DFT results

HgZn4Te5 [I-4m2] was studied in GGA-PBEsol, where its ΘD (elastic) equals 200.3 K.
Al4Te3S [Pm-3m] was studied in PET-OMat-S (machine-learned potential), where its ΘD (elastic) equals 268.6 K.
Within GGA-PBEsol, orthorhombic AgCa6Pt5 [Cmmm] is found to have a ΘD (elastic) of 232.7 K.
Within HSE, orthorhombic CTa2 [Pnma] is found to have a ΘD (elastic) of 465.0 K.